Nb [Im-3m], free-standing 1.41 nm thick (110) film, 6 atomic layers, 300 K, current along [1-1-1] by DFT (r2SCAN) (remark: not checked against measurements) -> ballistic Landauer conductance per unit width at μ − E_F = -0.2 eV 27.6 G₀/nm, ballistic Landauer conductance per unit width at μ − E_F = -0.1 eV 25.5 G₀/nm, ballistic Landauer conductance per unit width at μ − E_F = +0.1 eV 24.2 G₀/nm, ballistic Landauer conductance per unit width at μ − E_F = +0.2 eV 23.5 G₀/nm
iridium monosilicide [Pnma], freestanding 0.63 nm (001) film, 8-atomic-layer slab, both surfaces Si-terminated, unrelaxed spacing of 0.89 Å to the subsurface Ir layer, T = 300 K, transport along [010] by DFT (r2SCAN) (remark: not checked against measurements) -> ballistic conductance per unit width G/W 3.41 G₀/nm, specific ballistic conductance G_b/A 0.421 ×10¹⁵ S/m², (G_bal/A)/(G_bal/A)_bulk 0.618, σ/σ_bulk (same constant τ) 0.484